Calculated properties

Compound  Symmetry  Method  Remark  Alloy formation energy referenced to the Fd3̄m phases of germanium and carbon [meV per atom]
GeC₃  P4̄m2, tetragonal  MACE-MPA-0 (machine-learned potential)  doubtful: the cell and its end members may not have kept one structure  708.3